1. (100) GdPt2Ge2 surface [P4/nmm], 4.3 Å slab: r2SCAN meta-GGA workfunction 4.01 eV
2. (001) YPo surface [Fm-3m], 15.6 Å slab: r2SCAN+rVV10 workfunction 3.32 eV
3. LaCo2Ga5 [Immm], (100) surface, 7.9 Å film: BEEF-vdW workfunction 4.46 eV
4. (110) LaRhP surface [I41md], 5.8 Å slab: HSEsol+SOC workfunction 3.37 eV
5. FeCo2B, (010)-oriented slab, approximately 10 Å thick, with Ni on the outermost Co sites: HSEsol (remark: doubtful) workfunction 3.90 eV
6. Mg2Ag2In, (100)-oriented slab, ~8 Å thick, indexed on the ordered crystal's axes, outermost Ag replaced by Hg: HSE06 hybrid DFT workfunction 3.98 eV
7. (0001) Li2ZnSi surface [P63/mmc], 12.2 Å slab: MS-PBEl workfunction 2.10 eV
8. FeCo5, (010)-oriented slab, thickness ≈ 10 Å: vdW-DF2 workfunction 4.37 eV